Simulation summary

wurtzite AlN, Zr-Ca pair (Zr$_{\mathrm{Al}}$–Ca$_{\mathrm{Al}}$), charge -1, spin 1/2, about Cs symmetry, nucleus: Al with 4 N at 1.84 to 1.90 Å, 3.21 Å from the atom with the most spin, mean of 2 alike / DFT-HSE06 (remark: the sign means little, as η is near 1) / ²⁷Al C$_{Q}$ 2.25 MHz / asymmetry of the EFG tensor 0.99
alpha-Al2O3 in R-3c, C on O's site next to La on Al's site, charge +1, spin 1/2, about C1 symmetry, nucleus: Al with 4 O at 1.75 to 2.14 Å and 1 C at 1.94 Å, 1.94 Å from the atom with the most spin / r2SCAN on HSE06 geometries (remark: this charge is never the stable one; the sign means little, as η is near 1) / ²⁷Al C$_{Q}$ -9.56 MHz